DFT results

| Crystal | Space group | System | Theory | Wavenumber of the lowest-lying optical phonon at the Brillouin zone centre (negative if imaginary) [cm⁻¹] |
|---|---|---|---|---|
| trigonal strontium titanium manganese telluride Sr2TiMnTe6 | No. 164 | - | MACE-MPA-0 (machine-learned potential) | -37.98 |
| hexagonal CsMgCl3 | P63/mmc | -4.5% biaxial strain in the (0001) plane, other dimensions held | PBE | 36.54 |